{"formula": "beta-Ga2O3", "sg": "C2/m", "case": "Bi on Ga's site, octahedral Ga site, neutral, 1e20 defects/cm³", "xc": "HSE06 (partly with r²SCAN force constants) + T-matrix and Boltzmann transport", "remark": "the same calculation in r2SCAN missed its lab check", "average inverse relaxation time for phonon-defect scattering at 1.5 THz [ns⁻¹]": 180, "average inverse relaxation time for phonon-defect scattering at 2 THz [ns⁻¹]": 85, "average inverse relaxation time for phonon-defect scattering at 3 THz [ns⁻¹]": 140, "average inverse relaxation time for phonon-defect scattering at 4 THz [ns⁻¹]": 82, "average inverse relaxation time for phonon-defect scattering at 6 THz [ns⁻¹]": 84}
{"formula": "wurtzite ZnO", "sg": "P63mc", "case": "interstitial N, charge +1, 2 unpaired electrons, no free-carrier scattering, 1e20 defects/cm³", "xc": "PBEsol (partly with r²SCAN force constants) + T-matrix and Boltzmann transport", "remark": "the same calculation in r2SCAN missed its lab check on dopants that give free carriers; the defect's scattering is probably a little low; leaves out scattering by the defect's spin or reorientation; from a small supercell, whose images affect the defect strongly", "average inverse relaxation time for phonon-defect scattering at 1.5 THz [ns⁻¹]": 1.9, "average inverse relaxation time for phonon-defect scattering at 2 THz [ns⁻¹]": 11, "average inverse relaxation time for phonon-defect scattering at 3 THz [ns⁻¹]": 48, "average inverse relaxation time for phonon-defect scattering at 4 THz [ns⁻¹]": 42}
{"formula": "BN", "sg": "F-43m", "case": "silicon in an interstitial position, net charge +2 per defect, number density 1 x 10^20/cm^3, scattering by free charge carriers excluded", "xc": "r²SCAN + T-matrix and Boltzmann transport", "remark": "this method missed its lab check on dopants that give free carriers; the defect's scattering is probably a little low", "average inverse relaxation time for phonon-defect scattering at 3 THz [ns⁻¹]": 16, "average inverse relaxation time for phonon-defect scattering at 4 THz [ns⁻¹]": 310, "average inverse relaxation time for phonon-defect scattering at 6 THz [ns⁻¹]": 180, "average inverse relaxation time for phonon-defect scattering at 8 THz [ns⁻¹]": 260, "average inverse relaxation time for phonon-defect scattering at 12 THz [ns⁻¹]": 280, "average inverse relaxation time for phonon-defect scattering at 16 THz [ns⁻¹]": 230}
{"formula": "bixbyite In2O3", "sg": "Ia-3", "case": "interstitial Na, charge +1, no free-carrier scattering, 1e20 defects/cm³", "xc": "HSE06 (partly with r²SCAN force constants) + T-matrix and Boltzmann transport", "remark": "the same calculation in r2SCAN missed its lab check on dopants that give free carriers; the defect's scattering is probably a little low", "average inverse relaxation time for phonon-defect scattering at 0.5 THz [ns⁻¹]": 0.014, "average inverse relaxation time for phonon-defect scattering at 1 THz [ns⁻¹]": 0.26, "average inverse relaxation time for phonon-defect scattering at 1.5 THz [ns⁻¹]": 1.7, "average inverse relaxation time for phonon-defect scattering at 2 THz [ns⁻¹]": 6.8, "average inverse relaxation time for phonon-defect scattering at 3 THz [ns⁻¹]": 62, "average inverse relaxation time for phonon-defect scattering at 4 THz [ns⁻¹]": 71}
{"formula": "zinc-blende GeSi", "case": "nitrogen in an interstitial position, ordered approximant, net defect charge +1 e, 1×10²⁶ defects/m³, e-ph scattering omitted", "xc": "PBEsol (partly with r²SCAN force constants) + T-matrix and Boltzmann transport", "remark": "the same calculation in r2SCAN missed its lab check on dopants that give free carriers; rough, as its electronic state depends on the k-points; the real, disordered material conducts heat much less well; rough, as an atom is too loosely held to be harmonic; the force constants are rough", "average inverse relaxation time for phonon-defect scattering at 0.5 THz [ns⁻¹]": 0.12, "average inverse relaxation time for phonon-defect scattering at 1 THz [ns⁻¹]": 6.8, "average inverse relaxation time for phonon-defect scattering at 1.5 THz [ns⁻¹]": 49, "average inverse relaxation time for phonon-defect scattering at 2 THz [ns⁻¹]": 40, "average inverse relaxation time for phonon-defect scattering at 3 THz [ns⁻¹]": 74, "average inverse relaxation time for phonon-defect scattering at 4 THz [ns⁻¹]": 60}
{"formula": "indium arsenide (InAs)", "case": "substitutional gadolinium impurity at the indium site, uncharged defects, concentration 1×10^20 cm^-3", "xc": "r²SCAN + T-matrix and Boltzmann transport", "remark": "this method missed its lab check; the host's gap nearly or wholly closes in this functional", "average inverse relaxation time for phonon-defect scattering at 0.5 THz [ns⁻¹]": 0.31, "average inverse relaxation time for phonon-defect scattering at 1 THz [ns⁻¹]": 18, "average inverse relaxation time for phonon-defect scattering at 1.5 THz [ns⁻¹]": 63, "average inverse relaxation time for phonon-defect scattering at 2 THz [ns⁻¹]": 27}
{"formula": "gallium nitride (GaN)", "case": "substitutional silicon impurity at the nitrogen site, uncharged, spin moment 1 μ_B per defect, 1e20 defects per cm³", "xc": "HSE06 (partly with r²SCAN force constants) + T-matrix and Boltzmann transport", "remark": "the same calculation in r2SCAN missed its lab check; leaves out scattering by the defect's spin or reorientation; the change in the bonds probably reaches beyond the atoms calculated; from a small supercell, whose images affect the defect strongly", "average inverse relaxation time for phonon-defect scattering at 1 THz [ns⁻¹]": 1.2, "average inverse relaxation time for phonon-defect scattering at 1.5 THz [ns⁻¹]": 7.9, "average inverse relaxation time for phonon-defect scattering at 2 THz [ns⁻¹]": 40, "average inverse relaxation time for phonon-defect scattering at 3 THz [ns⁻¹]": 150, "average inverse relaxation time for phonon-defect scattering at 4 THz [ns⁻¹]": 170, "average inverse relaxation time for phonon-defect scattering at 6 THz [ns⁻¹]": 86}
{"formula": "indium phosphide (InP)", "case": "substitutional arsenic impurity at the indium site, defect charge +1, spin moment 1 μ_B, 1×10²⁰ defects per cm³, phonon-electron scattering not included", "xc": "r²SCAN + T-matrix and Boltzmann transport", "remark": "this method missed its lab check on dopants that give free carriers; the defect's scattering is probably a little low; leaves out scattering by the defect's spin or reorientation", "average inverse relaxation time for phonon-defect scattering at 0.5 THz [ns⁻¹]": 0.27, "average inverse relaxation time for phonon-defect scattering at 1 THz [ns⁻¹]": 7.4, "average inverse relaxation time for phonon-defect scattering at 1.5 THz [ns⁻¹]": 70, "average inverse relaxation time for phonon-defect scattering at 2 THz [ns⁻¹]": 46, "average inverse relaxation time for phonon-defect scattering at 3 THz [ns⁻¹]": 71}
{"formula": "gallium arsenide (GaAs)", "case": "manganese in an interstitial position, defect charge +2, spin moment 5 μ_B, concentration 1·10²⁰ cm⁻³, neglecting scattering by free electrons and holes", "xc": "r²SCAN + T-matrix and Boltzmann transport", "remark": "this method missed its lab check on dopants that give free carriers; the defect's scattering is probably a little low; leaves out scattering by the defect's spin or reorientation", "average inverse relaxation time for phonon-defect scattering at 0.5 THz [ns⁻¹]": 0.011, "average inverse relaxation time for phonon-defect scattering at 1 THz [ns⁻¹]": 0.27, "average inverse relaxation time for phonon-defect scattering at 1.5 THz [ns⁻¹]": 3.0, "average inverse relaxation time for phonon-defect scattering at 2 THz [ns⁻¹]": 30, "average inverse relaxation time for phonon-defect scattering at 3 THz [ns⁻¹]": 31, "average inverse relaxation time for phonon-defect scattering at 4 THz [ns⁻¹]": 120}
{"formula": "ZnTe", "sg": "F-43m", "case": "O on Te's site, neutral, O relaxed off the site, 1e20 defects/cm³", "xc": "r²SCAN + T-matrix and Boltzmann transport", "remark": "this method missed its lab check", "average inverse relaxation time for phonon-defect scattering at 0.5 THz [ns⁻¹]": 0.48, "average inverse relaxation time for phonon-defect scattering at 1 THz [ns⁻¹]": 19, "average inverse relaxation time for phonon-defect scattering at 1.5 THz [ns⁻¹]": 48, "average inverse relaxation time for phonon-defect scattering at 2 THz [ns⁻¹]": 81}
{"formula": "rutile GeO2", "sg": "P42/mnm", "case": "magnesium in an interstitial position, net charge +2 per defect, number density 1 x 10^20/cm^3, scattering by free charge carriers excluded", "xc": "HSE06 (partly with r²SCAN force constants) + T-matrix and Boltzmann transport", "remark": "the same calculation in r2SCAN missed its lab check on dopants that give free carriers; the defect's scattering is probably a little low", "average inverse relaxation time for phonon-defect scattering at 1.5 THz [ns⁻¹]": 3.8, "average inverse relaxation time for phonon-defect scattering at 2 THz [ns⁻¹]": 14, "average inverse relaxation time for phonon-defect scattering at 3 THz [ns⁻¹]": 94, "average inverse relaxation time for phonon-defect scattering at 4 THz [ns⁻¹]": 240, "average inverse relaxation time for phonon-defect scattering at 6 THz [ns⁻¹]": 150, "average inverse relaxation time for phonon-defect scattering at 8 THz [ns⁻¹]": 130}
{"formula": "4H-SiC", "case": "substitutional iron impurity at the silicon site, 4H structure, defect on Si_h with net charge +2 and 2 unpaired electrons, carrier scattering not included, 1e20 defects per cm³", "xc": "HSE06 (partly with r²SCAN force constants) + T-matrix and Boltzmann transport", "remark": "the same calculation in r2SCAN missed its lab check on dopants that give free carriers; the defect's scattering is probably a little low; leaves out scattering by the defect's spin or reorientation; from a small supercell, whose images affect the defect strongly", "average inverse relaxation time for phonon-defect scattering at 2 THz [ns⁻¹]": 0.26, "average inverse relaxation time for phonon-defect scattering at 3 THz [ns⁻¹]": 1.5, "average inverse relaxation time for phonon-defect scattering at 4 THz [ns⁻¹]": 6.0, "average inverse relaxation time for phonon-defect scattering at 6 THz [ns⁻¹]": 180, "average inverse relaxation time for phonon-defect scattering at 8 THz [ns⁻¹]": 110, "average inverse relaxation time for phonon-defect scattering at 12 THz [ns⁻¹]": 100}